Computed values

[Fe(NO3)(H2O)5]⁺(aq), octahedral, quintet, ligand bound by 1 O; ligand, in any protonation state: nitrate
functional: B3LYP-D4/C-PCM with 12 explicit outer waters
mean iron–ligand oxygen bond length: 2.203 Å
average iron–water bond length: 2.156 Å
number of H-bonds donated by the solute to the outer waters: 9
number of H-bonds accepted by the solute from the outer waters: 5